DFT results

1. tungsten on the hafnium site near the a-HfO$_2$/1L-WS$_2$ interface, 2.2 Å from interface 1 in a-HfO$_2$, coordinated by 7 O: HISS (remark: one site in one model; the defect moves or rebonds away from this site; not converged with the cell's size; its depth differs with its charge; the same calculation in HSE06 missed its lab check) U_eff (q = +1) 1.10 eV, U_eff (q = 0) -0.87 eV
2. Br/Si(100) at a coverage of 10.2 nm⁻² (substrate initially bare with p(2×2) buckled dimers), recoil ejection of Br from the surface, kick along the outward normal to the Br atom, which has 1 Br-Si bond to the surface and is outermost, 1.18 nm² cell at 0 K, one trajectory after a recoil of 3.014 eV, the departing fragment being the kicked atoms with any ligands that hung on them, less any that have broken away: r2SCAN molecular dynamics decelerating force on the departing fragment at 21.94 fs 1.55 eV/Å, decelerating force on the departing fragment at 41.2 fs 1.85 eV/Å, decelerating force on the departing fragment at 72.99 fs 1.10 eV/Å, decelerating force on the departing fragment at 112.74 fs 1.45 eV/Å, decelerating force on the departing fragment at 220.06 fs -0.14 eV/Å, decelerating force on the departing fragment at 295.57 fs 0.57 eV/Å
3. amorphous In-Ga-Zn oxide (In:Ga:Zn = 4:1:1), nearest metal to an H on metal at an O vacancy holding one H (charge +1): HSE06 ΔSCF on r2SCAN geometries (remark: not checked against measurements; a learned potential made the glass) Ga 2p binding energy shift scatter (1σ, 6 sites where the selected atom is Ga) 0.22 eV
4. alpha-cristobalite SiO$_2$ (101) surface carrying 4.9 × 10¹⁴ single silanols/cm², band of the Si-O stretch of OH bonded to Si (mixed with the motion of the slab's own bonds; the lower in wavenumber of 2 such; one mode per cell) at the reacting site after the step O-SiMe3* + HfCl4 → O-HfCl3* + SiMe3Cl (earlier: SiMe3(NMe2) binds at O-H and loses NMe2 as HNMe2), cell area 1.6 nm²: r2SCAN+rVV10 (remark: not checked against measurements; the product may have lower forms) IR intensity per cell with the field normal to the surface 36 km/mol